DFT results

With PBEsol, we obtain for tetragonal tantalum hafnium carbide (Ta3HfC4) in P4/mmm, no. 123 a bulk modulus K of 320 GPa.
Calculations on rhombohedral BGaP2 in R3m, no. 160 with PBEsol yield a bulk modulus K of 112 GPa.
With PET-OMAD-S (machine-learned potential), we obtain for rock-salt LiCl in Fm-3m a bulk modulus K of 34 GPa. Measurements on it find a bulk modulus of 29.8 GPa.